Simulation summary

Q: What does r²SCAN give for Ti$_3$MgN$_4$ in Cmmm?
A: The enthalpy of formation is -1.77 eV atom⁻¹.

Task: estimate the r²SCAN result for V4Al2CN in P-3m1.
Answer: enthalpy of formation -0.72 eV atom⁻¹